First-principles data

θ-TaN(0001), with a full layer of NH in the places of the next N, Ta atom (in Cl3H2NTa; bonded to N and 3 Cl, and to N of the surface) of the adsorbed product of the step N-TaCl4* + NH2 → N-TaCl3(NH2)* + Cl (earlier: TaCl5 binds at N-H and loses Cl as HCl), coverage 1.12 per nm²
functional: PBEsol ΔSCF on r2SCAN+rVV10 geometries
remark: not checked against measurements; an idealized termination; the slab is probably too thin, so it may be 0.4 eV off; the product may have lower forms; less sure for a transition metal in a compound
shift in Ta 4f7/2 core ionisation energy (binding energy plus adsorbate-free surface work function) relative to tantalum attached to 5 Cl in TaCl5 gas: -6.09 eV